Simulation summary

Task: estimate the HSE06 result for a pair made of fluorine substituting for oxygen and strontium substituting for hafnium in ferroelectric orthorhombic hafnium(IV) oxide (charge 0, spin 1/2, on the O site with 3 Hf at a mean 2.10 Å, about C1 symmetry, nucleus: Hf with 7 O at 2.02 to 2.27 Å, 2.08 Å from the atom with the most spin) (remark: this charge is never the stable one; the electron may be partly the host's own; the isotropic part lacks core polarization).
Answer: principal ¹⁷⁷Hf hyperfine value (smallest in size) -24.5 MHz, principal ¹⁷⁷Hf hyperfine value (middle in size) -26.0 MHz and principal ¹⁷⁷Hf hyperfine value (largest in size) -27.6 MHz